First-principles data

Within rev-vdW-DF2, AsS in P63mc is found to have a density of states within about 0.2 eV of the Fermi level of 0.814 states/eV per atom, a mean Fermi velocity of 3.736 10⁵ m/s and an energy relative to the C2/c structure of 488.7 meV/atom.